NaCl-type AlN with 4.17% Be and 4.17% Si substitution on the cation sublattice, stress-free, one quasi-random Al44Be2Si2N48 cell by DFT (r2SCAN) (remark: not checked against measurements) → lattice parameter a 4.026 Å
(Mg, Zr) co-doped layered hexagonal AlN with 8.33% Mg and 8.33% Zr on the cation sites, layers held flat, clamped to the wurtzite phase's (0001) plane at +2% biaxial strain, one quasi-random Al40Mg4Zr4N48 cell by DFT (r2SCAN) (remark: not checked against measurements) → lattice parameter a 3.242 Å, lattice parameter c 4.398 Å
(Zn, Zr) co-doped layered hexagonal AlN with 16.7% Zn and 16.7% Zr on the cation sites, layers held flat, clamped to the wurtzite phase's (0001) plane at -2% biaxial strain, one quasi-random Al32Zn8Zr8N48 cell by r2SCAN+rVV10 (remark: not checked against measurements) → lattice parameter a 3.156 Å, lattice parameter c 4.808 Å
zinc blende ZnO doped with Al on 4.17% of cation sites, charge-compensated by cation vacancies on 2.08% of cation sites, stress-free, one quasi-random Zn45Al2O48 cell by r2SCAN+rVV10 → lattice parameter a 4.528 Å
cubic zinc-blende AlN with 8.33% of the cations substituted by In and 8.33% by La, stress-free, one quasi-random Al40In4La4N48 cell by r2SCAN+rVV10 (remark: not checked against measurements) → lattice parameter a 4.512 Å
(Ga, P) co-doped rutile TiO2 with 1 Ga and 1 P on Ti sites in 16 formula units, lowest arrangement found, stress-free, space group P1, the ideal rutile cell's axes a ≤ b by DFT-LDA (remark: not checked against measurements; the rutile cell can't hold a distortion that may lower it) → lattice parameter a 4.571 Å, unit cell parameter b 4.579 Å, c 2.911 Å, Vf.u. 30.45 Å3, largest deviation of α, β or γ from 90° 0.8 degrees
InP (space group P63mc), wurtzite structure by DFT (r2SCAN) → lattice parameter a 4.168 Å, c 6.845 Å
rock salt GaN with Mg on 12.5% of the cation sites and W on 4.17% of the cation sites, stress-free, one quasi-random Ga40Mg6W2N48 cell by DFT (r2SCAN) (remark: not checked against measurements) → lattice parameter a 4.249 Å
orthorhombic Pca2_1 Hf0.5Zr0.5O2:Sr (3.12% of cation sites) with compensating vacancies on 1.56% and additional uncompensated vacancies on 3.12% of the O sites, stress-free, one quasi-random Zr16Hf15SrO61 cell by r2SCAN+rVV10 (remark: not checked against measurements) → lattice parameter a 5.239 Å, b-axis lattice parameter 5.050 Å, lattice parameter c 5.084 Å
layered hexagonal (held flat) ZnO with Mn on 8.33% of the cation sites, stress-free, one quasi-random Zn44Mn4O48 cell by r2SCAN+rVV10 (remark: not checked against measurements) → lattice parameter a 3.428 Å, lattice parameter c 4.446 Å
cubic zinc-blende AlN with 8.33% of the cations substituted by Be and 8.33% by Ti, stress-free, one quasi-random Al40Be4Ti4N48 cell by DFT-LDA (remark: not checked against measurements) → lattice parameter a 4.330 Å
wurtzite ZnS with Ca on 4.17% of the cation sites, stress-free, one quasi-random Zn46Ca2S48 cell by r2SCAN+rVV10 (remark: not checked against measurements) → lattice parameter a 3.820 Å, lattice parameter c 6.252 Å